First-principles data

monoclinic Re₂S₃Se [Pm]; rev-vdW-DF2; electronic density of states near the Fermi level (within about 0.4 eV) 0.299 states/eV per atom
cubic Ag₃Pt [Pm3̄m]; DFT (PBEsol); electronic density of states near the Fermi level (within about 0.4 eV) 0.341 states/eV per atom
orthorhombic MnPd₂ [Pnma], under biaxial strain of -2% in the (001) plane; DFT (PBEsol); electronic density of states near the Fermi level (within about 0.4 eV) 0.591 states/eV per atom; maximum atom-resolved spin moment 3.672 μ_B; total energy per atom referenced to zero strain 11.37 meV/atom; average in-plane stress (tensile positive) -6.458 GPa; vs experimental value: unstrained MnPd2 (orthorhombic, Pnma): ordered moment 4 μB (powder, for Mn, sample with 32 at% Mn, neutron diffraction)
trigonal NiCuIn [P3m1], P = 5 GPa; DFT (PBEsol); electronic density of states near the Fermi level (within about 0.4 eV) 0.489 states/eV per atom